Calculated properties

orthorhombic LiHfTiO4 (space group Imma) by hybrid DFT (HSE06) → calculated E_g 1.8 eV